Simulation summary

Calculations on Mg2ZnS3 [Cmc2_1] (temperature: 600, bands: hse06, carriers: holes, doping: 19) with AMSET without the carriers' screening of phonons (r²SCAN's bands fitted to HSE06's, with spin-orbit coupling) yield a hole mobility at 600 K (AMSET) of 3 cm²/Vs, a hole mobility μh at 600 K along the second-highest-mobility axis (AMSET) of 3 cm²/Vs, a POP share of the total hole scattering rate at 600 K (pure crystal) of 90 %, an inverse hole lifetime due to polar phonons in the impurity-free crystal at 600 K of 281.7 per ps, a hole mobility at p = 10¹⁹ cm⁻³ and 600 K (AMSET) of 3 cm²/Vs and a p-type conductivity at p = 10¹⁹ cm⁻³ and 600 K (AMSET) of 4 S/cm. With DFT-r2SCAN, we obtain for NaCd3O4 [Cmmm] a volume per atom of 13 Å^3/atom. Calculations on Ge2Te3 [P-31m] with rev-vdW-DF2 yield a volume per atom of 30 Å^3/atom. Calculations on ScSb3Te6 [R-3m] with HSE06, with r²SCAN's spin-orbit correction yield a computed photodiode band gap of 0.91 eV. Calculations on WO3 [P4/nmm] with DFT-r2SCAN yield a density of 6.89 g cm⁻³ and an energy above the convex hull of competing phases of 10 meV per atom. Experiment gives WO3 (P21/c) a density of 7.16 g/cm³. With r²SCAN+rVV10, we obtain for La5AuTe4 [I4/m] a net spin moment of 0.0 μB/atom. With r²SCAN, for the best-conducting or the mean polarisation, we obtain for Lu11Ge10 [I4/mmm] (remark: above a zero of ε1 at 0.19 eV that is too damped to count) an energy of the first plasmon for the polarisation of highest conductivity or averaged over polarisations of 15.97 eV. With r²SCAN+U, we obtain for K2CeMnO4 [P2/c] an E_form of -2.5 eV atom⁻¹. With DFT-r2SCAN, we obtain for the ZnSnF6 (01-12) surface [R-3] an ionization potential of 10.3 eV. Calculations on Ca2Ge3O8 [C2/m] (temperature: 300, mass of: Ge, mass: 54.9) with Boltzmann equation in PET-OMat, on a structure that the potential relaxed and DFT didn't, with Ge's mass set to 54.9 yield a coherence fraction κC/κL at 300 K (MLIP, BTE, one element's mass changed) of 11.00 %, a relative contribution of four-phonon processes to the scattering of heat-carrying modes at 300 K, from the Boltzmann transport equation with a machine-learned potential and one element's atomic mass modified of 7.0 %, a phonon mean free path at 50% cumulative lattice thermal conductivity at 300 K (BTE, machine-learning potential, one element's mass changed) of 20.4 nm, an a-axis lattice thermal conductivity at 300 K (BTE, machine-learned potential, atomic mass of one element modified) of 5.12 W/(m K), a lattice thermal conductivity along the b axis at 300 K from the Boltzmann transport equation using a machine-learning potential with the atomic mass of one element changed of 4.30 W/(m K) and a phonon thermal conductivity in the c direction at 300 K from the Boltzmann transport equation using a machine-learned interatomic potential, with one element's mass altered of 6.58 W/(m K). Calculations on NaScSi2O6 [C2/c] with DFT-HSE06 yield a computed minimum direct band gap of 7.25 eV. Calculations on Sc5As2Se4 [C2/m] with isotropic Eliashberg theory in r²SCAN yield an isotropic Eliashberg Tc of 0.0 K.